Simulation summary

monoclinic CuCaGe2O6 (22-1) [C2/c] by r2SCAN => surface energy 0.94 J/m²
tetragonal Ga2Pd8Te (113) [P4/mmm] by r2SCAN => surface energy 1.14 J/m²
monoclinic Ga5Ag2Mg4 (110) [P2/m] by r2SCAN => surface energy 0.80 J/m²
Lu3SbO7 [Cmcm], (011) surface by r2SCAN => surface energy 1.10 J/m²
ScIr3B [Pm-3m], (111) surface by r2SCAN+rVV10 => surface energy 2.48 J/m²
tetragonal InZn2Zr (110) [P4/mmm] by r2SCAN => surface energy 1.50 J/m²
PtCd2In [P63/mmc], (0001) surface by RPBE => surface energy 0.61 J/m²
triclinic Hf11N12 (2-30) [P-1] by PBEsol => surface energy 1.67 J/m²
Heusler InZrAu2 (331) by r2SCAN+rVV10 => surface energy 1.36 J/m²
cubic Ru16Si15Sb (331) [Fm-3m] by r2SCAN => surface energy 1.67 J/m²
La2Pd3Cd [Pnma], (001) surface by r2SCAN => surface energy 0.99 J/m²
rhombohedral Ti2ZrC2 (0001) [R-3m] by r2SCAN => surface energy 1.70 J/m²
Hf6Ir7Al16 [Fm-3m], (110) surface by r2SCAN => surface energy 2.00 J/m²
triclinic OsSn11Ba4O16 (01-1) [P1] by r2SCAN => surface energy 0.34 J/m²
monoclinic Au3Cu7 (11-2) [C2/m] by r2SCAN => surface energy 1.27 J/m²
rhombohedral Cu3IrLa2 (01-12) [R-3m] by r2SCAN => surface energy 1.01 J/m²
LiNiSbO4 [Imma], (110) surface by r2SCAN (remark: may be polar) => surface energy 1.25 J/m²
monoclinic BiAg3Te4 (11-1) [C2/m] by r2SCAN+rVV10 => surface energy 0.48 J/m²
monoclinic NbTiBi2NdO9 (001) [P2_1] by r2SCAN => surface energy 0.78 J/m²
Mg2Pt3In [Cmmm], (010) surface by r2SCAN => surface energy 1.37 J/m²
SiAs4Te8 [F-43m], (110) surface by r2SCAN+rVV10 => surface energy 0.32 J/m²
orthorhombic InAu5K3 (001) [Imma] by r2SCAN => surface energy 0.45 J/m²
orthorhombic NbRb3Te2Se2 (111) [Pnma] by r2SCAN+rVV10 => surface energy 0.27 J/m²
trigonal ordered ScSe0.75S0.25 (10-10) [P-3m1] by r2SCAN => surface energy 0.79 J/m²